{"formula": "pair of W(110) electrodes separated by amorphous Al2O3", "case": "W atom (bonded to 2 O at 2.08 to 2.33 Å and 6 W at 2.68 to 3.22 Å; in the electrode's outer plane) in a stack", "xc": "r2SCAN", "remark": "one small model of the interface; the stack has a lower, rebuilt form", "Bader charge of W (ground state) [e]": 0.52}
{"formula": "molybdenum phosphide", "sg": "P-6m2", "case": "vacancy-mediated migration of manganese, replacing phosphorus, with a phosphorus-site vacancy as its partner", "xc": "PBEsol on r²SCAN geometries", "remark": "not checked against measurements; an upper bound; activation energies built on it missed their lab check", "migration barrier (within the (001) plane) [eV]": 1.80, "upper bound on the migration barrier (in all three dimensions) [eV]": 3.74, "top of the highest hop in which the guest moves (above the lowest guest-vacancy pair) [eV]": 0.66}
{"formula": "α-Si3N4", "sg": "P31c", "case": "C on Si's site, on the 6c site with 4 N neighbours at a mean 1.74 Å, with the pure elements as reservoirs", "xc": "HSE06", "remark": "not checked against measurements", "formation energy with Fermi level in mid gap [eV]": 5.70, "most stable charge with Fermi level in mid gap [e]": 0.00, "formation energy with Fermi level at valence band top (charge +1) [eV]": 5.41, "formation energy with Fermi level at valence band top (charge 0) [eV]": 5.70, "formation energy with Fermi level at valence band top (charge -1) [eV]": 10.14, "formation energy with Fermi level at valence band top (charge -2) [eV]": 14.89}
{"formula": "gas-phase dissociative electron attachment e⁻ + Se(NH2)(OtBu) → Se(NH2) + OtBu⁻", "xc": "r²SCAN-D4//ωB97X-D3(BJ)", "remark": "not checked against measurements", "thermochemical threshold energy at 0 K [eV]": 0.41}